Simulation summary

Task: estimate the r²SCAN result for tetragonal TaNiAu₂ [P4mm].
Answer: average net Bader charge per Ta atom 1.10 e, average net Bader charge per Ni atom -0.32 e and average net Bader charge per Au atom -0.39 e

Task: estimate the r²SCAN result for rhombohedral IrSi₆₄ [R3̄m].
Answer: average net Bader charge per Ir atom -1.63 e and average net Bader charge per Si atom 0.03 e

Q: What does r²SCAN give for SrIrF6 [R-3]?
A: The average net Bader charge per Sr atom is 1.77 e, the average net Bader charge per Ir atom is 2.19 e and the average net Bader charge per F atom is -0.66 e.

Q: What does r²SCAN give for beta-NaN₃?
A: The average net Bader charge per Na atom is 0.89 e and the average net Bader charge per N atom is -0.30 e.

Task: estimate the r²SCAN result for monoclinic Fe₂AsTe₃ [Pm].
Answer: average net Bader charge per Fe atom 0.34 e, average net Bader charge per As atom -0.29 e and average net Bader charge per Te atom -0.13 e

Q: What does r²SCAN give for Am4Zr3O12 [P-1]?
A: The average net Bader charge per Am atom is 2.08 e, the average net Bader charge per Zr atom is 2.64 e and the average net Bader charge per O atom is -1.35 e.

Q: What does r²SCAN+rVV10 give for monoclinic Cs₃AuHF [P2₁/m]?
A: The average net Bader charge per Cs atom is 0.81 e, the average net Bader charge per Au atom is -0.78 e, the average net Bader charge per H atom is -0.76 e and the average net Bader charge per F atom is -0.88 e.

Q: What does r²SCAN give for tI32-BaGe₃?
A: The average net Bader charge per Ba atom is 1.22 e and the average net Bader charge per Ge atom is -0.41 e.

Task: estimate the r²SCAN result for orthorhombic Ba₃La₃Cu₆O₁₄ [Fmm2].
Answer: average net Bader charge per Ba atom 1.55 e, average net Bader charge per La atom 2.12 e, average net Bader charge per Cu atom 1.07 e and average net Bader charge per O atom -1.25 e

Task: estimate the r²SCAN result for hexagonal YbCuBi [P6₃/mmc].
Answer: average net Bader charge per Yb atom 1.38 e, average net Bader charge per Cu atom -0.30 e and average net Bader charge per Bi atom -1.08 e

Task: estimate the r²SCAN+rVV10 result for triclinic C₂₈H₃₄N₄O₄ [P1̄].
Answer: average net Bader charge per C atom 0.24 e, average net Bader charge per H atom 0.02 e, average net Bader charge per O atom -1.14 e and average net Bader charge per N atom -0.73 e

Task: estimate the r²SCAN result for trigonal Ti₃NbGa₂ [P3̄m1].
Answer: average net Bader charge per Ti atom 1.04 e, average net Bader charge per Nb atom -0.20 e and average net Bader charge per Ga atom -1.45 e